Simulation summary

PET-OMat-S (machine-learned potential) run on MgZnTe2(110) surface in I-42d, 15.5 Å thick finished: surface energy = 0.3 J/m²
DFT-PBEsol run on LaCuIn2(001) surface in Cmcm, 10.9 Å thick finished: surface energy = 1.1 J/m²
MACE-MPA-0 (machine-learned potential) run on Ni7GaP2(100) surface in I4/mmm, 7.2 Å thick finished: surface energy = 1.8 J/m²
HISS run on lanthanum vanadate(100) surface in P4/nbm, 8.6 Å thick (remark: doubtful: it includes the strain energy of another functional's geometry) finished: surface energy = 0.5 J/m²
HSEsol run on Sc2TiZn3(110) surface in P4/mmm, 9.1 Å thick (remark: doubtful: it includes the strain energy of another functional's geometry) finished: surface energy = 1.7 J/m²
DFT-HSE06 run on ZrTiMoPd(110) surface in F-43m, 4.5 Å thick (remark: doubtful: it includes the strain energy of another functional's geometry) finished: surface energy = 2.0 J/m²
DFT-r2SCAN run on BaSn2Te3(010) surface in P-1, 20.9 Å thick (remark: doubtful: it includes the strain energy of another functional's geometry) finished: surface energy = 0.2 J/m²
vdW-DF3-opt2 run on GaAl4As5(100) surface in I-4m2, 8.0 Å thick (remark: doubtful: it includes the strain energy of another functional's geometry) finished: surface energy = 0.9 J/m²
vdW-DF2 run on CaRuNiGa2(100) surface in I-4m2, 4.1 Å thick (remark: doubtful: it includes the strain energy of another functional's geometry) finished: surface energy = 1.0 J/m²
HISS run on orthorhombic LuGaO3(100) surface, 5.5 Å thick (remark: doubtful: it includes the strain energy of another functional's geometry) finished: surface energy = 1.4 J/m²
EAM (force field) run on Pt4Ag(10-11) surface in R-3m, 7.2 Å thick finished: surface energy = 2.2 J/m²
PET-MAD-S 1.6 (machine-learned potential) run on Y3Ru2Zn(110) surface in P4/mmm, 9.6 Å thick finished: surface energy = 1.5 J/m²
DFT-r2SCAN run on InGa4As4Sb in Imm2, (010) surface, 8.3 Å film finished: surface energy = 0.6 J/m²
DFT-PBEsol run on GaAl3AsSb3(11-20) surface in P3m1, 6.4 Å thick finished: surface energy = 0.6 J/m²
PET-OMat-S (machine-learned potential) run on Fe5Pt2PdNi2(110) surface in P4/mmm, 5.6 Å thick finished: surface energy = 2.1 J/m²
DFT-HSE06 run on ZrAu2Ga(110) surface in Fm-3m, 4.6 Å thick (remark: doubtful: it includes the strain energy of another functional's geometry) finished: surface energy = 1.1 J/m²
rMS-RPBEl run on MgYPdAu(110) surface in F-43m, 4.8 Å thick (remark: doubtful: it includes the strain energy of another functional's geometry) finished: surface energy = 0.9 J/m²
DFT-r2SCAN run on SnTaNbO6(010) surface in Cm, 5.8 Å thick finished: surface energy = 0.6 J/m²
PET-OMat-S (machine-learned potential) run on IrCo2Ni2Al5(110) surface in P4mm, 4.1 Å thick finished: surface energy = 1.8 J/m²
DFT-PBEsol run on VW3CN3 in P3m1, (11-20) surface, 7.1 Å film finished: surface energy = 2.9 J/m²
BLYP run on Mg3RhAg2(10-10) surface in P-3m1, 11.8 Å thick (remark: doubtful: it includes the strain energy of another functional's geometry) finished: surface energy = 0.8 J/m²
EAM (force field) run on auricupride (AuCu3), (311) slab, 5.6 Å thick finished: surface energy = 1.6 J/m²
DFT-r2SCAN run on Sc2Co3Si(10-10) surface in P63/mmc, 12.9 Å thick (remark: doubtful: it includes the strain energy of another functional's geometry) finished: surface energy = 2.2 J/m²
DFT-r2SCAN run on MnCo4Ge6(001) surface in I-42m, 4.3 Å thick (remark: doubtful: it includes the strain energy of another functional's geometry) finished: surface energy = 1.6 J/m²